* (112̄0) Li₃Pd₃Be₂ surface [P6̄2m]: r2SCAN meta-GGA surface energy per unit area 1.08 J m-2
* (131) Sc₅O₆ surface [C2/m]: r2SCAN meta-GGA surface energy per unit area 1.15 J m-2
* (32̄1̄2) ordered Ga₀.₂₅Al₁.₇₅O₃ surface [R3̄]: r2SCAN meta-GGA surface energy per unit area 1.92 J m-2
* BiCu3S3 [P212121], (110) surface: r2SCAN meta-GGA surface energy per unit area 0.35 J m-2